First-principles data

crystal  method  remark  result
cubic HfN(100) on top of L12 VIr3(110)  r²SCAN+rVV10  -  work of separation 3.70 J/m²; shortest distance across 2.30 Å; contact potential -2.55 eV
Immm Nb3B4(001) on I-42d AgAlTe2(101)  r²SCAN+rVV10  this method failed a lab check: work of separation  work of separation 2.30 J/m²
cubic MgAg(100) on top of tetragonal ZrO2(001)  r²SCAN+rVV10  this method failed a lab check: work of separation  work of separation 1.20 J/m²
fcc Ag(111) on top of 413 MAX phase AlTi4N3(0001), lattice match 2  r²SCAN+rVV10  -  work of separation 3.38 J/m²; shortest distance across 2.79 Å; contact potential -0.497 eV
bcc Na(100) on top of tetragonal MnIr(110)  r²SCAN+rVV10  -  work of separation 1.50 J/m²; shortest distance across 2.89 Å; contact potential -2.23 eV
hexagonal Re(0001) on top of ε-ZnO2H2(010)  r²SCAN+rVV10  this method failed a lab check: work of separation  work of separation 1.59 J/m²
NaF(001) covered by RuAl(110)  r²SCAN+rVV10  this method failed a lab check: a work of adhesion's change between two substrates  work of separation 0.390 J/m²; work of adhesion (at most twice the metal's surface energy) 0.391 J/m²; contact angle 149 degrees
trigonal TiTe2(0001) on top of cubic TiC(100)  r²SCAN+rVV10  -  work of separation 0.483 J/m²; shortest distance across 3.13 Å; contact potential 0.284 eV